| crystal | space group | case | functional | calculated band gap [eV] | experiment |
|---|---|---|---|---|---|
| OS2Y2 (001) surface | P2_1/c | film thickness 13.4 Å | HSE03 | 3.33 | - |
| PdSc2Si2 (100) surface | P4/mbm | film thickness 9.5 Å | HSE06 | 0.00 | - |
| HKS (110) surface | Pmc2_1 | film thickness 4.1 Å | LDA | 2.90 | - |
| AlCo2Ru (110) surface | Fm-3m | film thickness 6.1 Å | HSE06 | 0.00 | - |
| Cd2SnO4 | Pbam | (010) surface, 9.9 Å film | r2SCAN | 1.17 | - |
| Hf2Zr4PtAu3Ni2Al6 | Cm | - | HSE06 | 0.00 | - |
| CaPbTe2 | P4/mmm | - | HSE06 | 1.43 | - |
| MoRhZr6 (100) surface | I4/mmm | film thickness 11.6 Å | PBEsol | 0.00 | - |
| Mn3CuO4 | Fmmm | - | HSE06 | 0.00 | - |
| TeZn (100) surface | P4_2/mnm | film thickness 14.8 Å | HSE06 | 2.49 | bulk TeZn (F-43m): band gap 2.3 eV (bulk) |
| Cs2MgCl4 | I4/mmm | (001) surface, 8.4 Å film | rev-vdW-DF2 | 4.40 | - |
| Cu3Se2Tl | C2/m | - | HSE06 | 0.93 | - |